RPBE run on isolated Cu adatom on Cu(110) (remark: the same calculation in r2SCAN+rVV10 missed its lab check on metal adatoms) finished: adsorption energy referenced to the isolated gas-phase atom (negative if bound) = -2.754 eV